Simulation summary

1. α-gallium nitride, nearest-neighbor Sc$_{\mathrm{Ga}}$–B$_{\mathrm{Ga}}$ pair, charge 0, atom: B with 4 N at 1.61 to 1.74 Å, part of the defect: HSE06 ΔSCF on r2SCAN geometries (remark: such values missed their lab check, which had only other elements) B 1s core-level binding energy shift relative to substitutional B on the Ga site in charge state 0 -0.06 eV
2. c-boron arsenide, nearest-neighbor As$_{\mathrm{B}}$–As$_{\mathrm{B}}$ pair, charge 0, atom: B with 4 As at 2.05 to 2.09 Å, 3.5 Å from the defect: r2SCAN ΔSCF (remark: such values missed their lab check, which had only other elements; one k-point can split like atoms by about 0.3 eV) B 1s BE shift vs. pristine crystal 0.11 eV, initial-state term of ΔE$_B$(B 1s) (defective minus perfect crystal) 0.16 eV, screening contribution to the B 1s binding-energy shift with respect to the pristine crystal -0.05 eV